Q: What does SevenNet-l3i5 (machine-learned potential) give for tetragonal Cr2Ta3 (space group I4/mmm, tetragonal)?
A: The elastic stiffness coefficient c44 is 8.25 GPa, the Poisson's ratio νH in the Hill approximation is 0.458, the longitudinal acoustic velocity (polycrystalline average) is 4.031 km/s, the vt (polycrystal) is 1.123 km/s and the Debye temperature from elastic wave velocities is 152.6 K.

Q: What does Stillinger-Weber (force field) give for Cd4Zn3S6Se (space group R3m)?
A: The elastic stiffness coefficient c44 is 33.35 GPa, the Poisson's ratio νH in the Hill approximation is 0.281, the longitudinal acoustic velocity (polycrystalline average) is 5.120 km/s, the vt (polycrystal) is 2.824 km/s and the Debye temperature from elastic wave velocities is 329.9 K.

Task: estimate the SevenNet-l3i5 (machine-learned potential) result for trigonal Ca2O3Zn (space group P-3m1, trigonal).
Answer: elastic stiffness coefficient c44 42.88 GPa, Poisson's ratio νH in the Hill approximation 0.389, longitudinal acoustic velocity (polycrystalline average) 6.043 km/s, vt (polycrystal) 2.575 km/s and Debye temperature from elastic wave velocities 371.4 K

Task: estimate the PBEsol result for cubic CdLi2Sn (space group Fm-3m, cubic) (keeping the Li2CdGe lattice).
Answer: elastic stiffness coefficient c44 60.69 GPa and Poisson's ratio νH in the Hill approximation 0.297

Q: What does HSE06 give for rhombohedral Fe3RhSi4 (space group R3, rhombohedral) (remark: doubtful)?
A: The elastic stiffness coefficient c44 is 103.8 GPa, the Poisson's ratio νH in the Hill approximation is 0.245, the longitudinal acoustic velocity (polycrystalline average) is 6.820 km/s, the vt (polycrystal) is 3.965 km/s and the Debye temperature from elastic wave velocities is 574.4 K.

Q: What does LDA give for tetragonal GeS2Sn (space group P4/mmm, tetragonal)?
A: The elastic stiffness coefficient c44 is 22.35 GPa, the Poisson's ratio νH in the Hill approximation is 0.266, the longitudinal acoustic velocity (polycrystalline average) is 4.877 km/s, the vt (polycrystal) is 2.755 km/s and the Debye temperature from elastic wave velocities is 331.1 K.

Task: estimate the PET-OMat-S (machine-learned potential) result for trigonal CN4Nb2Ta3 (space group P3m1, trigonal).
Answer: elastic stiffness coefficient c44 178.7 GPa, Poisson's ratio νH in the Hill approximation 0.239, longitudinal acoustic velocity (polycrystalline average) 7.047 km/s, vt (polycrystal) 4.124 km/s and Debye temperature from elastic wave velocities 609.9 K

Q: What does MACE-MPA-0 (machine-learned potential) give for V7Co (space group I4/mmm)?
A: The elastic stiffness coefficient c44 is 45.78 GPa, the Poisson's ratio νH in the Hill approximation is 0.378, the longitudinal acoustic velocity (polycrystalline average) is 6.457 km/s, the vt (polycrystal) is 2.857 km/s and the Debye temperature from elastic wave velocities is 408.6 K.

Q: What does PET-OMat-S (machine-learned potential) give for tetragonal BaPbSr (space group P4/nmm, tetragonal) (keeping the BaCaPb lattice)?
A: The elastic stiffness coefficient c44 is 10.60 GPa, the Poisson's ratio νH in the Hill approximation is 0.293, the longitudinal acoustic velocity (polycrystalline average) is 2.815 km/s, the vt (polycrystal) is 1.523 km/s and the Debye temperature from elastic wave velocities is 147.2 K.

Q: What does PBEsol give for Cr3Te4 (space group R-3)?
A: The elastic stiffness coefficient c44 is 34.72 GPa, the Poisson's ratio νH in the Hill approximation is 0.339, the longitudinal acoustic velocity (polycrystalline average) is 3.253 km/s, the vt (polycrystal) is 1.604 km/s and the Debye temperature from elastic wave velocities is 192.2 K.

Task: estimate the HSE06 result for SrCu2GeSb2 (space group P-3m1).
Answer: elastic stiffness coefficient c44 25.06 GPa, Poisson's ratio νH in the Hill approximation 0.303, longitudinal acoustic velocity (polycrystalline average) 3.723 km/s, vt (polycrystal) 1.980 km/s and Debye temperature from elastic wave velocities 231.8 K

Q: What does AM05+U give for cubic KRbSeZn (space group F-43m, cubic)?
A: The elastic stiffness coefficient c44 is 11.01 GPa, the Poisson's ratio νH in the Hill approximation is 0.257, the longitudinal acoustic velocity (polycrystalline average) is 2.821 km/s, the vt (polycrystal) is 1.612 km/s and the Debye temperature from elastic wave velocities is 166.9 K.

Task: estimate the PET-OMAD-S (machine-learned potential) result for hexagonal CSiTa2 (space group P6_3/mmc, hexagonal).
Answer: elastic stiffness coefficient c44 187.2 GPa, Poisson's ratio νH in the Hill approximation 0.290, longitudinal acoustic velocity (polycrystalline average) 5.339 km/s, vt (polycrystal) 2.903 km/s and Debye temperature from elastic wave velocities 404.4 K

Q: What does PET-OMat-S (machine-learned potential) give for CdMn2Rh3 (space group P4/mmm)?
A: The elastic stiffness coefficient c44 is 82.93 GPa, the Poisson's ratio νH in the Hill approximation is 0.314, the longitudinal acoustic velocity (polycrystalline average) is 4.818 km/s, the vt (polycrystal) is 2.510 km/s and the Debye temperature from elastic wave velocities is 340.2 K.

Q: What does r2SCAN give for tetragonal Cr2FeGaN (space group P4/mmm, tetragonal) (remark: doubtful)?
A: The elastic stiffness coefficient c44 is 36.42 GPa, the orbital contribution to the magnetic moment of the most magnetic element is 0.060 μB, the Poisson's ratio νH in the Hill approximation is 0.255, the longitudinal acoustic velocity (polycrystalline average) is 5.112 km/s, the vt (polycrystal) is 2.933 km/s and the Debye temperature from elastic wave velocities is 425.4 K.

Q: What does SevenNet-l3i5 (machine-learned potential) give for EuLiTeF (space group P4/nmm)?
A: The elastic stiffness coefficient c44 is 20.50 GPa, the Poisson's ratio νH in the Hill approximation is 0.274, the longitudinal acoustic velocity (polycrystalline average) is 3.415 km/s, the vt (polycrystal) is 1.906 km/s and the Debye temperature from elastic wave velocities is 224.9 K.